Simulation summary

| crystal | symmetry | method | DOS within ~0.2 eV of EF [states/eV per atom] |
|---|---|---|---|
| N3TiWZr | P-6, #174 | HSE06 | 0.352 |